First-principles data

With r2SCAN, we obtain for a defect pair of a N substitutional and a H interstitial in diamond cubic silicon (Fd-3m) (charge state 0, C_3v symmetry) a H-Si bond distance at the defect in the 64-site cell with one k-point of 1.473 Å, a mean bond length d_N–Si from the defect N to its 3 nearest Si atoms (64-atom host supercell, 1×1×1 k-mesh) of 1.844 Å and a net μ_spin of 0 μB.
With r2SCAN, we obtain for a defect pair of a N-site vacancy and a H interstitial in sinoite (disilicon dinitride oxide) (C1 geometry, q = -2) a H–Si bond length at the defect of 1.568 Å and a net μ_spin of 0 μB.
With HSE06 at r²SCAN's lattice, we obtain for a defect pair of a S-on-C substitution and a H interstitial in 4H-silicon carbide (4H, q = +1, Cs symmetry) a smallest bond length r(H–Si) at the defect centre of 1.504 Å.
With HSE06 at r²SCAN's lattice, we obtain for a defect pair of a Si-on-Al substitution and a H interstitial in alpha-aluminum oxide (R-3c) (C3 geometry, q = -1) a H–Si bond length at the defect of 1.403 Å.
With RPBE at r²SCAN's lattice, we obtain for a defect pair of a F-on-O substitution and a H interstitial in zirconium silicate (ZrSiO4) (I4_1/amd) (C1 geometry, q = -1) a H–Si bond length at the defect of 1.475 Å and a F–Si bond length at the defect of 1.962 Å.
With HSE06 at r²SCAN's lattice, we obtain for a defect pair of an O-site vacancy and a H interstitial in hafnon (hafnium silicate) (C1 geometry, q = -3) a H–Si bond length at the defect of 1.753 Å.